Computed values

When Bi2ClSScSe3 (Cm, No. 8) is calculated with HSE06, the calculated E_gap is 1.99 eV.